At the DFT-PBEsol level, the (1 1 0) surface of tetragonal InSn3Se4 (P4/mmm, #123) (11.8 Å thin film) (remark: doubtful: the cells may differ in a second way, such as a distortion that only some of them made, so their differences needn't come from the stated change) shows a mean density of states in a window of roughly ±0.2 eV centred on EF of 0.194 states/eV per atom.
According to DFT-HSE06, the (0 1 0) surface of monoclinic Sr2HfBiO6 (P21/c, #14) (11.9 Å thin film) (remark: doubtful: it includes the strain energy of another functional's geometry) has a specific surface energy of 0.46 J m-2.
At the DFT-HSE06 level, tetragonal RhPt2Ni2Al5 (P4/mmm, #123) (remark: doubtful: it includes the strain energy of another functional's geometry) shows a formation energy per atom of -0.99 eV atom⁻¹.
According to DFT-HSE06, a two-dimensional crystal of monoclinic WSnS4 (Cm, #8) (layer number N = 1) has a work function φ of 6.17 eV.
At the DFT-PBEsol level, rhombohedral RuNi2Cu2 (R-3m, #166) shows a mean atomic volume of 11.5 Å3/atom.
According to HSEsol, the (1 1 0) surface of cubic LiCaCoH6 (F-43m, #216) (7.1 Å thin film) has an IP of 6.67 eV.
At the DFT (LDA) level, phosphorus-site arsenic (AsP) (site 1 of 2) in monoclinic La4SbP2Se (P2/m, #10) (1 of 8 replaced) shows a mean density of states in a window of roughly ±0.4 eV centred on EF of 0.293 states/eV per atom.
According to vdW-DF2, Hf substituting for Y (14-fold site) in MgY4Rh5 (P4/mmm) (1 in 16) has a mean density of states in a window of roughly ±0.4 eV centred on EF of 0.464 states/eV per atom.
At the SG4 level, neutral xenon at an interstitial site (Xe_i) in cubic YbIn (Pm-3m, #221) (32-atom supercell, referenced to the pure elements) (remark: doubtful: it includes the strain energy of another functional's geometry) shows a defect formation energy of 5.64 eV.
According to r2SCAN+rVV10, lead-site indium (InPb) in triclinic NaAuPbSe2 (P-1, #2) (1 of 6 replaced) has a computed largest gap near EF of 0.497 eV and a computed occupied-unoccupied gap of 0.000 eV.
At the DFT-PBEsol level, triclinic AgCu2O4 (P-1, #2) shows a cell parameter a of 4.098 Å, a unit cell dimension b of 4.119 Å and a unit-cell edge length c of 5.235 Å.
According to optB88-vdW, a (010) film of PtCoGe (about 9 Å thick (on the ordered crystal's own axes), with Ir for the outermost Co) has a work function φ of 5.28 eV.
According to DFT (LDA), triclinic NbPtS2TeSe (P1, #1) has a mean density of states in a window of roughly ±0.4 eV centred on EF of 0.495 states/eV per atom.
At the DFT-HSE06 level, TlTaF6 (Fm-3m) shows a mean atomic volume of 27.1 Å3/atom.
According to DFT-r2SCAN, rhombohedral MgAu4CuAl2 (R-3m, #166) has a mean atomic volume of 15.9 Å3/atom.
According to DFT (LDA), the (101) surface of FeRh2Al3 (P4/mmm) (8.3 Å film) (remark: doubtful: it includes the strain energy of another functional's geometry) has a specific surface energy of 2.95 J m-2.
According to DFT-PBEsol, trigonal Ca2MgHf9N3 (P-3m1, #164) has a computed band-gap energy of 0.00 eV.
According to DFT (LDA), the (1 0 0) surface of monoclinic PtAu3In2 (C2/m, #12) (12.7 Å thin film) has a computed band-gap energy of 0.00 eV.
At the DFT-r2SCAN level, Tl2InN3O6 (C2) shows a mh* (harmonic average over directions) of 1.671 mₑ, a G_VRH of 8.97 GPa, a Young's modulus (Voigt–Reuss–Hill average) of 23.97 GPa, a Poisson's ratio (Hill) of 0.335, a polycrystalline P-wave velocity of 2.527 km/s and a transverse wave speed cT in a polycrystalline solid of 1.258 km/s.
According to DFT-r2SCAN, the (11-20) surface of rhombohedral LaIrAs2 (R-3m, #166) (4.1 Å thin film) has a specific surface energy of 1.05 J m-2.
At the DFT-PBEsol level, yttrium-site calcium (CaY) (site 2 of 2) in tetragonal Y3ScPt12 (P4/mmm, #123) (1 of 6 replaced) shows a substitution energy of 1.76 eV.
At the HSEsol level, the (100) surface of AgSO4 (I-4) (11.7 Å film) shows a work function φ of 7.97 eV.
At the DFT-PBEsol level, the (0 0 1) surface of orthorhombic CdTe (Pnma, #62) (15.3 Å thin film) shows a specific surface energy of 0.19 J m-2.
At the N12-SX level, the (1 1 0) surface of cubic Fr2KAlCl6 (Fm-3m, #225) (7.5 Å thin film) shows a computed lowest direct band-gap energy E_dir of 5.196 eV.